First-principles data

## Ge6 Si1 Sn5 (P3m1, trigonal), +3% biaxial strain parallel to (11-20)
PBEsol results
computed Eg: 0.00 eV